Calculated properties

Calculations on Ag2F8InSr [P-1] with r2SCAN shifted to the HSE06 gap yield a clamped-ion dielectric permittivity ε(∞) of 9.05, a 589 nm refractive index of 1.50, a zero-frequency electronic birefringence Δn(0) of 2.882, a birefringence (λ = 589 nm) of 0.563, a threshold energy for direct absorption of 1 per micrometer of 0.51 eV and a computed absorption onset energy minus bandgap of 0.10 eV.
Calculations on CuMo2O8Zn [P1] with r2SCAN+U yield a minimum molybdenum–oxygen bond distance d_min of 1.72 Å, a minimum copper–oxygen bond distance d_min of 1.90 Å and a minimum zinc–oxygen bond distance d_min of 1.96 Å.
With r2SCAN, we obtain for Ag5BiCa6 [Immm] a R(450 nm) of 53 %, a R(550 nm) of 55 %, a R(633 nm) of 55 % and a R(650 nm) of 55 %.
With r2SCAN, we obtain for AuMg2Pt [P4/mmm] a (ρλ)_max (worst transport axis) of 18.3 ×10⁻¹⁶ Ω m².